First-principles data

Within r2SCAN, CdSiAsP in I212121 is found to have a largest linear electro-optic coefficient of 4.09 pm/V, a maximum n³r of 138 pm/V and a largest electro-optic n³r normalised to the permittivity along the field of 10.7 pm/V.